{"formula": "monoclinic Cr2VS4", "sg": "C2/m", "xc": "DFT (r2SCAN)", "elastic constant C46 [GPa]": 8.3}
{"formula": "orthorhombic InAlSe3", "sg": "Cmc21", "xc": "r2SCAN+rVV10", "slope of Eg versus pressure [meV/GPa]": -21.9, "calculated volume deformation potential of the band gap aV [eV]": 0.64, "bulk modulus (K) [GPa]": 29.4}
{"formula": "hexagonal Y3NiSn3Ge2", "sg": "P-62m", "xc": "DFT (r2SCAN)", "ε2 at 3 eV excluding the intraband (Drude) term": 18, "ε2 at 5 eV excluding the intraband (Drude) term": 7.7}
{"formula": "SrAgScS3", "sg": "P21/m", "xc": "DFT (r2SCAN)", "effective mass of electrons [m_0]": 0.60}